First-principles data

## monoclinic LaBeZnH$_{7}$ [Cm]
r2SCANh results
net magnetic moment μ: 0.00 μB/atom

## Ti2Pt2BeSi [P21/m]
r2SCAN+rVV10 results
remark: the magnetic order is undecided
net magnetic moment μ: 0.00 μB/atom